Calculated properties

compound, symmetry, system, theory, remark, substitution energy [eV]
Ti3C2Si MAX phase, -, "Al incorporated on the Si sublattice, sublattice concentration 1/8", DFT (PBEsol), -, 0.52
InBP2, #160, "Al incorporated on the In sublattice, sublattice concentration 1/7", DFT-LDA, doubtful: it includes the strain energy of another functional's geometry, -1.46
HfZrGeTiO8, #82, "Nb incorporated on the Hf sublattice, sublattice concentration 1/4", DFT (PBEsol), doubtful, 3.52
ZrWCS, #187, "Te incorporated on the S sublattice (next to 6 Zr), sublattice concentration 1/8", DFT (PBEsol), -, 2.77
Sn2SiGe3, P3m1, "Sb substituting for Sn (next to 4 Ge), 1 in 8", PET-OMat-S (machine-learned potential), -, 0.30
Ti4Al2CN, #164, "Sn incorporated on the Al sublattice, sublattice concentration 1/8", DFT (PBEsol), -, -0.29
ScZnInO4, #160, "B incorporated on the Zn sublattice, sublattice concentration 1/4", DFT (PBEsol), -, -0.30
ordered Hf0.25Zr0.75N, #221, "O incorporated on the N sublattice (next to 6 Zr), sublattice concentration 1/32", r2SCAN meta-GGA, doubtful, -1.56
w-BN, -, "Si incorporated on the N sublattice, 1-in-18 doping, with -0.75% equibiaxial strain parallel to (0001)", SCAN, doubtful: it includes the strain energy of another functional's geometry, 12.47
MoTaS2Se2, #156, "P incorporated on the S sublattice (next to 3 Ta), sublattice concentration 1/8", rev-vdW-DF2, doubtful: it includes the strain energy of another functional's geometry, 1.98
WSiC2, #156, "N incorporated on the C sublattice (next to 3 Si and 1 W), sublattice concentration 1/18", r2SCAN meta-GGA, doubtful: it includes the strain energy of another functional's geometry, -1.35
LiMnO2, #13, "Sn incorporated on the Mn sublattice, sublattice concentration 1/8", DFT (PBEsol), -, 1.97
MgAlB4, #71, "Hg incorporated on the Al sublattice, sublattice concentration 1/4", MACE-MPA-0 (machine-learned potential), -, 3.43
ordered GaSe0.75S0.25, #156, "Si incorporated on the Ga sublattice (site 3 of 4), sublattice concentration 1/16", SevenNet-l3i5+D3(BJ) (machine-learned potential), -, 0.44
Pt2Al3, #164, "Sn incorporated on the Al sublattice (11-fold site), 1-in-27 doping, with -0.8% equibiaxial strain parallel to (0001)", r2SCAN meta-GGA, doubtful: it includes the strain energy of another functional's geometry, 1.58
BiCuSeO, #129, "Br incorporated on the Se sublattice, sublattice concentration 1/8", DFT (PBE), -, 0.11